Computed values

compound	symmetry	system	theory	result
GePo7O16	C2/c	-	r2SCAN meta-GGA	average volume per atom 14.0 Å³/atom
cobalt germanide (Co3Ge7)	Im-3m	-	r2SCAN meta-GGA	G-modulus 78 GPa; E-modulus 198 GPa
BeSiP2	I-42d	(110) surface	r2SCAN meta-GGA	ionization potential (IP) 5.84 eV
CuPdO2	Pmna	-	r2SCAN+U	theoretical density 7.19 g/cm³; energy relative to competing phases 22 meV atom⁻¹
InGe2As	R3m	temperature: 300	Boltzmann equation in PET-MAD, on a structure that the potential relaxed and DFT didn't	off-diagonal fraction κOD/κL at 300 K (phonon Boltzmann transport, MLFF) 0.38 %; relative contribution of four-phonon processes to the scattering of heat-carrying modes at 300 K, from the Boltzmann transport equation with a machine-learned potential 12.0 %; MFP below which phonons contribute 50% of κ_lat at 300 K (ML potential, BTE) 197.0 nm; κ_lat (a axis, 300 K, MLIP-BTE) 20.26 W m⁻¹ K⁻¹; lattice thermal conductivity along the b axis at 300 K from the Boltzmann transport equation with a machine-learning potential 20.26 W m⁻¹ K⁻¹; c-axis lattice thermal conductivity at 300 K from the Boltzmann transport equation with a machine-learned potential 19.23 W m⁻¹ K⁻¹
WMoSe3S	P3m1	-	DD-RSH-CAM with spin-orbit coupling	computed DD-RSH-CAM minimum direct gap minus fundamental gap 0.00 eV
gallium aluminum oxide (Ga5Al7O16)	R3m	-	r2SCAN meta-GGA	magnetic moment per atom 0.00 μB/atom
tantalum orthoborate	I4_1/a	-	r2SCAN meta-GGA	magnetic moment per atom 0.00 μB/atom